At the HSE06+D3 level, AgHg2GaTe4 (space group I-42m) shows a calculated band-gap energy of 0.73 eV.

According to r2SCAN, Mg2HfTi2C2O3 (space group R-3m) has a magnetic moment per atom of 0.00 μ_B/atom.

According to DD-r2SCANH with spin-orbit coupling, anatase hafnium dioxide has a calculated band-gap energy of 7.35 eV. In the lab, HfO2 (phase not stated) shows a band gap of 5.8 eV.

At the r2SCAN, with independent particles level, MnBe2 (space group P63/mmc) shows a k_film(193 nm) of 1.79, a film n at 193 nm of 1.77 and a thickness needed to block 193 nm light to OD 3 of 60 nm.